Simulation summary

amorphous In-Ga-Zn oxide (In:Ga:Zn = 2:1:3), Ga atom (bonded to 5 O; 2.39 Å from the defect) at interstitial H (charge +1; as a hydroxyl; nearest metals Ga at 2.4 Å, In at 2.5 Å, Zn at 2.6 Å, Zn at 2.7 Å and In at 3.2 Å) by DFT-r2SCAN (remark: such values missed their lab check; a learned potential made the glass; includes a lasting rearrangement of the glass) => quadrupole coupling C_Q of ⁷¹Ga -9.5 MHz, field-gradient asymmetry η 0.68
V_N near the Si3N4/Al0.25Ga0.75N interface on the polar faces of Al0.25Ga0.75N, Al0.25Ga0.75N side of interface 1 (metal face (0001), against Si3N4), 3.9 Å deep, coordinated by 4 Ga by DFT-r2SCAN (remark: one site in one model; a metastable level in HSE06; the same calculation in HSE06 missed its lab check) => transition level above valence band of Al0.25Ga0.75N (+3/+2) 0.09 eV, transition level above valence band of Al0.25Ga0.75N (+2/+1) 0.06 eV